Calculated properties

## Si-Cl bond scission by NH3 in the halogen-etched Si model cluster Si(SiH3)3-Cl in water, 3 further explicit waters, etchant at 1 mol/L, associative path
B3LYP-D4/C-PCM results
remark: this method missed its lab check; rough, as its top isn't a saddle
ΔG at 25 °C from the lower to the upper of the two points defining the ωB97M-V barrier: 45.5 kJ/mol

## the aqueous cleavage of the Ti-N bond of Ti(OOH)(OH)2-NHTi(OH)3 (a cluster model of titanium nitride in peroxide) by HCl, 3 further explicit waters, etchant at 1 mol/L, its parts already together, a path on which the metal first binds the new group
B3LYP-D4/C-PCM results
remark: this method missed its lab check; the metal has fewer neighbors than in many solids, so may react far more easily than its film; the metal may hold too few waters; ωB97M-V's barriers on metals are below measured ones; forms with a further bridge, which can be much lower, were left out
ΔG at 25 °C from the lower to the upper of the two points defining the ωB97M-V barrier: 31.0 kJ/mol

## W–O scission by 2 HF(aq) in the WO2(OH)-OWO2OH cluster representing WO3, 3 further explicit waters, etchant at 1 mol/L, its parts already together, a path on which the metal first binds the new group
B3LYP-D4/C-PCM results
remark: this method missed its lab check; rough, as its top isn't a saddle; the metal has fewer neighbors than in many solids, so may react far more easily than its film; the metal may hold too few waters; ωB97M-V's barriers on metals are below measured ones; forms with a further bridge, which can be much lower, were left out
ΔG at 25 °C from the lower to the upper of the two points defining the ωB97M-V barrier: 50.6 kJ/mol

## breaking of the Si-O bond in a cluster model of SiO2, SiF3-OSi(OH)3, on reaction with H3PO4 in the aqueous phase, 3 further explicit waters, etchant at 1 mol/L, associative path
B3LYP-D4/C-PCM results
remark: this method missed its lab check
ΔG at 25 °C from the lower to the upper of the two points defining the ωB97M-V barrier: 33.6 kJ/mol

## the aqueous cleavage of the Hf-O bond of Hf(OH)3-OAl(OH)2(H2O) (a cluster model of doped or mixed HfO2) by H2O2 (keeping its O-O bond), 3 further explicit waters, etchant at 1 mol/L, a path on which the metal first binds the new group
B3LYP-D4/C-PCM results
remark: this method missed its lab check; the metal has fewer neighbors than in many solids, so may react far more easily than its film; the metal may hold too few waters; ωB97M-V's barriers on metals are below measured ones; forms with a further bridge, which can be much lower, were left out
ΔG at 25 °C from the lower to the upper of the two points defining the ωB97M-V barrier: 36.8 kJ/mol

## breaking of the Y-O bond in a cluster model of Y2O3, Y(OH)F(H2O)-OY(OH)2(H2O), on reaction with HF in the aqueous phase, 3 further explicit waters, etchant at 1 mol/L, a path on which the metal first binds the new group
B3LYP-D4/C-PCM results
remark: this method missed its lab check; another path, with a much lower barrier, may be taken instead; the metal has fewer neighbors than in many solids, so may react far more easily than its film; the metal may hold too few waters; ωB97M-V's barriers on metals are below measured ones; forms with a further bridge, which can be much lower, were left out
ΔG at 25 °C from the lower to the upper of the two points defining the ωB97M-V barrier: 35.0 kJ/mol

## cleavage of the Si–N bond of the silicon nitride cluster model Si(NHSiH3)2(OH)-NHSiH3 by HCl in aqueous solution, 3 further explicit waters, etchant at 1 mol/L, its parts already together, associative path
B3LYP-D4/C-PCM results
remark: this method missed its lab check; ωB97M-V's Si-N barriers are far below those from measured etch rates
ΔG at 25 °C from the lower to the upper of the two points defining the ωB97M-V barrier: 61.3 kJ/mol

## the aqueous cleavage of the Ge-O bond of GeCl3-OGeH3 (a cluster model of GeO2) by H2O2 (keeping its O-O bond), 3 further explicit waters, etchant at 1 mol/L, associative path
B3LYP-D4/C-PCM results
remark: this method missed its lab check
ΔG at 25 °C from the lower to the upper of the two points defining the ωB97M-V barrier: 63.7 kJ/mol

## rupture of the Si–O linkage of Si(OSiH3)2F-OSiH3 (a molecular model of SiO2) on attack by HF together with H3PO4 in water, 3 further explicit waters, etchant at 1 mol/L, its parts already together, associative path
B3LYP-D4/C-PCM results
remark: this method missed its lab check
ΔG at 25 °C from the lower to the upper of the two points defining the ωB97M-V barrier: 60.8 kJ/mol

## NH3-assisted hydrolysis of the Si–N bond in the silicon nitride cluster model Si(OH)3-NHSiH3 in aqueous solution, 3 further explicit waters, etchant at 1 mol/L, associative path
B3LYP-D4/C-PCM results
remark: this method missed its lab check; ωB97M-V's Si-N barriers are far below those from measured etch rates
ΔG at 25 °C from the lower to the upper of the two points defining the ωB97M-V barrier: 68.1 kJ/mol

## Si-Ge bond oxidation by H2O2(aq) (SiGe under native oxide, cluster model Si(OSiH3)3-GeH3), 3 further explicit waters, etchant at 1 mol/L, multistep oxidation
B3LYP-D4/C-PCM results
remark: this method missed its lab check; ωB97M-V's barriers for Ge and SiGe are far above those from measured etch rates
ΔG at 25 °C from the lower to the upper of the two points defining the ωB97M-V barrier: 111.5 kJ/mol

## breaking in water of the silicon–oxygen bond of Si(OH)2F-OSiH3, a cluster mimicking SiO2, by NH2OH binding through its own oxygen, 3 further explicit waters, etchant at 1 mol/L, associative path
B3LYP-D4/C-PCM results
remark: this method missed its lab check
ΔG at 25 °C from the lower to the upper of the two points defining the ωB97M-V barrier: 79.0 kJ/mol

## aqueous cleavage of the Si-Si bond of SiH2(OH)-SiH2PH2 (a cluster model of phosphorus-doped silicon) by OH⁻, 3 further explicit waters, etchant at 1 mol/L, associative path
B3LYP-D4/C-PCM results
remark: this method missed its lab check
ΔG at 25 °C from the lower to the upper of the two points defining the ωB97M-V barrier: 64.9 kJ/mol

## aqueous cleavage of the Si-O bond of Si(CH3)3-OSiH3 (a cluster model of a low-k organosilicate) by H2O2 (keeping its O-O bond), 3 further explicit waters, etchant at 1 mol/L, associative path
B3LYP-D4/C-PCM results
remark: this method missed its lab check
ΔG at 25 °C from the lower to the upper of the two points defining the ωB97M-V barrier: 145.4 kJ/mol

## neutral Sn–O bond hydrolysis in Sn(OH)3–OSn(OH)3 (SnO2 cluster model) in water, 1 further explicit water, in pure water, hydrolysis
B3LYP-D4/C-PCM results
remark: this method missed its lab check; the metal has fewer neighbors than in many solids, so may react far more easily than its film; the metal may hold too few waters; ωB97M-V's barriers on metals are below measured ones; forms with a further bridge, which can be much lower, were left out
ΔG at 25 °C from the lower to the upper of the two points defining the ωB97M-V barrier: 28.6 kJ/mol

## the aqueous cleavage of the Si-Si bond of Si(SiH3)2(OH)-SiH3 (a cluster model of silicon) by water, 3 further explicit waters, in pure water, associative path
B3LYP-D4/C-PCM results
remark: this method missed its lab check
ΔG at 25 °C from the lower to the upper of the two points defining the ωB97M-V barrier: 113.7 kJ/mol

## cleavage of the Si–N bond of the silicon nitride cluster model Si(NH2)2F-NHSiH3 by HF in aqueous solution, 1 further explicit water, etchant at 1 mol/L, associative path
B3LYP-D4/C-PCM results
remark: this method missed its lab check; probably overstates the barrier, as another protonated group would leave first; ωB97M-V's Si-N barriers are far below those from measured etch rates
ΔG at 25 °C from the lower to the upper of the two points defining the ωB97M-V barrier: 73.1 kJ/mol

## hydrolytic Si–N scission by the acid H3O⁺(aq) in a SiF3-NHSiH3 cluster representing silicon nitride, 3 further explicit waters, etchant at 1 mol/L, associative path
B3LYP-D4/C-PCM results
remark: this method missed its lab check; probably too high, as the hydronium must stay beside the bond; ωB97M-V's Si-N barriers are far below those from measured etch rates
ΔG at 25 °C from the lower to the upper of the two points defining the ωB97M-V barrier: 51.0 kJ/mol

## breaking of the Ge-H bond by aqueous OH⁻ in germanium modeled as the cluster GeH(GeH3)2-H, 4 further explicit waters, etchant at 1 mol/L, direct path with no adduct
B3LYP-D4/C-PCM results
remark: this method missed its lab check; ωB97M-V's barriers for Ge and SiGe are far above those from measured etch rates
ΔG at 25 °C from the lower to the upper of the two points defining the ωB97M-V barrier: 124.1 kJ/mol

## the aqueous cleavage of the Si-O bond of Si(CH3)(OH)2-OSiH3 (a cluster model of a low-k organosilicate) by H3PO4, 3 further explicit waters, etchant at 1 mol/L, associative path
B3LYP-D4/C-PCM results
remark: this method missed its lab check
ΔG at 25 °C from the lower to the upper of the two points defining the ωB97M-V barrier: 87.8 kJ/mol

## Zr–O bond cleavage in Zr(OH)3-OZr(OH)3 (a cluster model of ZrO2) by HF2⁻ in aqueous solution, 3 further explicit waters, etchant at 1 mol/L, a path on which the metal first binds the new group
B3LYP-D4/C-PCM results
remark: this method missed its lab check; the metal has fewer neighbors than in many solids, so may react far more easily than its film; the metal may hold too few waters; ωB97M-V's barriers on metals are below measured ones; forms with a further bridge, which can be much lower, were left out
ΔG at 25 °C from the lower to the upper of the two points defining the ωB97M-V barrier: 44.0 kJ/mol

## aqueous cleavage of the Si-O bond of Si(OSi(OH)3)2(OH)-OSi(OH)3 (a cluster model of SiO2) by HF with H3O⁺, 3 further explicit waters, etchant at 1 mol/L, its parts already together, associative path
B3LYP-D4/C-PCM results
remark: this method missed its lab check
ΔG at 25 °C from the lower to the upper of the two points defining the ωB97M-V barrier: 56.3 kJ/mol

## aqueous-phase oxidation of GaCl2(H2O)-PH2 (a model cluster for GaP) with H2O2 at the Ga-P bond, 3 further explicit waters, etchant at 1 mol/L, multistep oxidation
B3LYP-D4/C-PCM results
remark: this method missed its lab check; B3LYP-D4 and ωB97M-V disagree, so the saddle may be misplaced; the metal has fewer neighbors than in many solids, so may react far more easily than its film; the metal may hold too few waters; ωB97M-V's barriers on metals are below measured ones
ΔG at 25 °C from the lower to the upper of the two points defining the ωB97M-V barrier: 68.3 kJ/mol

## the aqueous cleavage of the Si-N bond of Si(NH2)3-NHSi(OH)3 (a cluster model of silicon nitride) by water (helped by H3PO4), 3 further explicit waters, etchant at 1 mol/L, associative path
B3LYP-D4/C-PCM results
remark: this method missed its lab check; probably overstates the barrier, as another protonated group would leave first; another path, with a much lower barrier, may be taken instead; ωB97M-V's Si-N barriers are far below those from measured etch rates
ΔG at 25 °C from the lower to the upper of the two points defining the ωB97M-V barrier: 69.6 kJ/mol

## Si-O bond-breaking step in the hydrolysis of Zr silicate by liquid water (cluster model Si(OH)3-OZr(OH)3), 3 further explicit waters, in pure water, associative path
B3LYP-D4/C-PCM results
remark: this method missed its lab check; the metal has fewer neighbors than in many solids, so may react far more easily than its film; the metal may hold too few waters; forms with a further bridge, which can be much lower, were left out
ΔG at 25 °C from the lower to the upper of the two points defining the ωB97M-V barrier: 97.2 kJ/mol

## the aqueous cleavage of the Si-Si bond of Si(OH)F-Si on an edge of a ten-atom cage cut from silicon and capped with H, as on a (100) face (a cluster model of silicon) by F⁻, 3 further explicit waters, etchant at 1 mol/L, associative path
B3LYP-D4/C-PCM results
remark: this method missed its lab check
ΔG at 25 °C from the lower to the upper of the two points defining the ωB97M-V barrier: 15.8 kJ/mol

## OH⁻-induced indium–nitrogen bond scission in [In(OH)3–NH2]⁻(aq) (a molecular model of InN under basic conditions), 3 further explicit waters, etchant at 1 mol/L, hydrolysis
B3LYP-D4/C-PCM results
remark: this method missed its lab check; continuum solvation is poor at so high a charge; the metal has fewer neighbors than in many solids, so may react far more easily than its film; the metal may hold too few waters; ωB97M-V's barriers on metals are below measured ones
ΔG at 25 °C from the lower to the upper of the two points defining the ωB97M-V barrier: 24.7 kJ/mol

## aqueous cleavage of the Si-O bond of Si(CH3)3-OSi(OH)3 (a cluster model of a silylated oxide or low-k film) by water, 3 further explicit waters, in pure water, direct path with no adduct
B3LYP-D4/C-PCM results
remark: this method missed its lab check
ΔG at 25 °C from the lower to the upper of the two points defining the ωB97M-V barrier: 146.6 kJ/mol

## the aqueous cleavage of the Nb-O bond of NbO(OH)2-ONbO(OH)2 (a cluster model of Nb2O5) by water, 3 further explicit waters, in pure water, hydrolysis
B3LYP-D4/C-PCM results
remark: this method missed its lab check; the metal has fewer neighbors than in many solids, so may react far more easily than its film; the metal may hold too few waters; ωB97M-V's barriers on metals are below measured ones; forms with a further bridge, which can be much lower, were left out
ΔG at 25 °C from the lower to the upper of the two points defining the ωB97M-V barrier: 42.8 kJ/mol

## aqueous cleavage of the Ge-Si bond of GeH-Si at a corner of a ten-atom cage cut from silicon and capped with H, as on a (111) face, with Si elsewhere (a cluster model of SiGe) by HF, 3 further explicit waters, etchant at 1 mol/L, direct path with no adduct
B3LYP-D4/C-PCM results
remark: this method missed its lab check; ωB97M-V's barriers for Ge and SiGe are far above those from measured etch rates
ΔG at 25 °C from the lower to the upper of the two points defining the ωB97M-V barrier: 198.2 kJ/mol

## water attack on Si(GeH3)2(SiH3)–H (molecular model of SiGe) with Si–H bond scission in the aqueous phase, 3 further explicit waters, in pure water, associative path
B3LYP-D4/C-PCM results
remark: this method missed its lab check
ΔG at 25 °C from the lower to the upper of the two points defining the ωB97M-V barrier: 151.3 kJ/mol

## breaking of the In-Sb bond in a cluster model of InSb, InCl2(H2O)-SbH2, on reaction with H3PO4 in the aqueous phase, 3 further explicit waters, etchant at 1 mol/L, a path on which the metal first binds the new group
B3LYP-D4/C-PCM results
remark: this method missed its lab check; the metal has fewer neighbors than in many solids, so may react far more easily than its film; the metal may hold too few waters; ωB97M-V's barriers on metals are below measured ones
ΔG at 25 °C from the lower to the upper of the two points defining the ωB97M-V barrier: 100.7 kJ/mol